crystal  symmetry  functional  D_calc [g cm⁻³]  decomposition energy ΔE_d (compound minus competing phases) [meV per atom]  DOS at the Fermi level [per eV per atom]
Bi2GaSe4  #166  optB88-vdW  7.00  94  0.88